Simulation summary

Crystal & Symmetry & Case & Theory & Distance from the Sb atom to its nearest neighbour, Ge (charge +1) [Å] & Displacement of the Sb atom from the lattice site (charge +1) [Å] & Distance from the Sb atom to its nearest neighbour, Ge (charge 0) [Å] & Displacement of the Sb atom from the lattice site (charge 0) [Å] & Distance from the Sb atom to its nearest neighbour, Ge (charge -1) [Å] & Displacement of the Sb atom from the lattice site (charge -1) [Å] \\
\hline
cristobalite-like germanium diselenide & I$\bar{4}$2d & Sb incorporated on the Se sublattice & DD-RSH-CAM & 2.69 & 0.93 & 2.61 & 0.46 & 2.54 & 0.36 \\